crystal  space group  method  remark  enthalpy of mixing ΔH_mix from the C222 end members In6PAs5 and In6PSb5 [meV atom⁻¹]
In6PSb4As  C2  HSE06  doubtful: it includes the strain energy of another functional's geometry  4.105